First-principles data

Compound; Symmetry; Method; Unscreened Drude plasma frequency ħω_p [eV]; Unscreened plasma energy (minimum over polarisation directions) [eV]; Lowest bulk plasmon energy [eV]; −Re(ε)/Im(ε) at a wavelength of 633 nm; Solar absorptance αs (opaque) [%]; Luminous transmittance T_lum for a 10 nm thin film [%]
orthorhombic TaNbIrPd; Pmmm, #47; r²SCAN; 6.66; 6.51; 13.60; 0.01; 35; 14